Calculated properties

According to G₀W₀@r2SCAN (with r2SCAN's spin-orbit coupling added), zircon-type BiVO$_4$ has a theoretical least direct gap by G0W0 with spin-orbit coupling of 3.95 eV and a theoretical excess of the least direct gap over the band gap by G0W0 with spin-orbit coupling of 0.00 eV. According to r2SCAN meta-GGA, hexagonal Nb$_3$AlC$_2$ in P6$_3$/mmc has an elongation of the equilibrium shape of 1.19, a flatness of the equilibrium shape of 1, a share of the equilibrium shape on its main form of face of 41.8 %, a mean surface energy of the equilibrium shape of 2.33 J/m², a formation energy of a 5 nm particle of -0.388 eV per atom and a sphericity of the equilibrium shape of 0.93.